GW (G0W0 from HSE06) gives AlGaSe₃ (No. 9) a computed E_gap of 3.1 eV.